DFT results

According to GFN1-xTB (tight binding), B1 indium nitride has a shear modulus (Hill average) of 72.35 GPa, a Young's modulus (Hill average) of 182.0 GPa, an elastic constant C11 of 290.4 GPa, an elastic constant C12 of 42.49 GPa and an elastic constant C44 of 49.67 GPa.